Sr3RuO6 [R-3], neutral Sr vacancy, 40-atom cell, from the pure elements
functional: AM05
remark: doubtful: it includes the strain energy of another functional's geometry
formation enthalpy: 6.72 eV

orthorhombic Ru<sub>2</sub>PtAl<sub>3</sub> [Cmmm], neutral Al vacancy defect (v<sub>Al</sub>) (14-fold site), 24-atom supercell, referenced to the pure elements
functional: PET-OMat-S (machine-learned potential)
formation enthalpy: 4.17 eV

monoclinic Pb<sub>3</sub>Zn<sub>2</sub>S<sub>2</sub>Te<sub>3</sub> [Cm], neutral Te vacancy defect (v<sub>Te</sub>) (site 2 of 3), 30-atom supercell, referenced to the pure elements
functional: vdW-DF-cx
remark: doubtful: it includes the strain energy of another functional's geometry
formation enthalpy: 1.58 eV

La6Al2O [Fm-3m], neutral La vacancy, 36-atom cell, from the pure elements
functional: HSE
remark: doubtful: it includes the strain energy of another functional's geometry
formation enthalpy: 1.17 eV